Calculated properties

KNaTiF₆ (P312, No. 149), biaxially strained by +2% in the (10-10) plane by PET-OMat-S (machine-learned potential) → energy difference ΔE with respect to the unstrained lattice 1.453 meV/atom, mean in-plane stress (negative in compression) 0.656 GPa
ScNi₄Ag (F-43m, No. 216) by PBEsol+SOC → mean density of states in a window of roughly ±0.2 eV centred on EF 1.069 states/eV per atom